Calculated properties

According to TM, neutral mercury on the selenium site in Na2HgSe2 (space group I4/mmm) (25 atoms per supercell, pure elements as reference) (remark: doubtful: it includes the strain energy of another functional's geometry) has an E_f of 1.78 eV.